DFT results

r²SCANh predicts that NaAgBi2W4O16 (Cm) has a computed band gap of 3.8 eV.

PBEsol gives a (010)-oriented slab of Al2 Ga1 N3 (slab thickness ca. 14 Å, Miller indices {110} in the underlying cubic lattice, Sc substitution at the outermost Al positions) a computed band gap of 2.2 eV.